First-principles data

With v2-sregTM, we obtain for MgSc4InC2 (space group P-6m2) a calculated VBM–CBM gap of 0.00 eV.